Calculated properties

[optB86b-vdW] triclinic Au8Ca4SO15 [No. 1]: theoretical largest energy gap near the Fermi level = 1.549 eV, theoretical E_LUMO − E_HOMO = 1.549 eV
[MACE-MPA-0 (machine-learned potential)] trigonal barium lanthanum palladium antimonide BaLaPd2Sb2(11-20) surface [No. 164], 9.1 Å film: surface formation energy = 0.8 J/m^2
[DFT-r2SCAN] La3B2N4 [Immm], (100) surface, 7.2 Å film: average distance from each atom to its closest neighbor = 1.781 angstrom, separation of the film's two opposite outermost atomic planes = 5.724 angstrom, smallest interatomic separation = 1.463 angstrom
[DFT-PBEsol] triclinic bismuth tetroxide [No. 2], Cr_Bi defect (6-fold site), 1 in 12: theoretical E_LUMO − E_HOMO = 0.045 eV
[PET-OMat-S (machine-learned potential)] tetragonal Mg3Ir2Ag intermetallic [No. 123]: C44 = 67.59 GPa, Poisson's ratio from the Hill-averaged bulk and shear moduli = 0.274, isotropic aggregate V_P = 4.234 km/s, polycrystalline transverse sound velocity = 2.362 km/s, elastic-constant Debye temperature T_D = 309.8 K
[SCAN+rVV10] monoclinic silver manganese oxide AgMnO2 [No. 12], neutral V_Mn defect, 36-atom cell (remark: not the ground state): net spin magnetisation per cell = 28.96 μ_B, maximum atom-resolved spin moment = 3.730 μ_B
[vdW-DF3-opt2] beryllium zinc sulfide BeZnS2, thin film exposing the (010) face, about 7 Å thick ({110} on the underlying cubic axes): E_vac − E_VBM = 6.5 eV
[DFT-r2SCAN] AlB6N7 [C2], neutral Al vacancy, 56-atom cell, from the pure elements: energy of formation = 6.7 eV
[DFT-r2SCAN] cubic cobalt aluminum boride Co20Al3B6 [No. 225], Br_B defect, 1 in 6: electronic DOS in a window of about ±0.4 eV centered on the Fermi energy = 0.812 states/eV per atom, spin polarization around the Fermi energy = -54.47 %, maximum atom-resolved spin moment = 1.630 μ_B
[r2SCAN+rVV10] monoclinic Ti8C3N2 [No. 12], neutral V_Ti defect (next to 2 C and 1 N), 26-atom cell: electronic DOS in a window of about ±0.4 eV centered on the Fermi energy = 0.482 states/eV per atom
[r2SCAN+SOC] Ti2NbRu6Al3 [P-3m1], (10-10) surface, 3.7 Å film: surface formation energy = 2.9 J/m^2
[optPBE-vdW] tetragonal Nb2CrPt9 intermetallic [No. 123], neutral V_Nb defect, 24-atom cell, from the pure elements (remark: doubtful: it includes the strain energy of another functional's geometry): energy of formation = 2.1 eV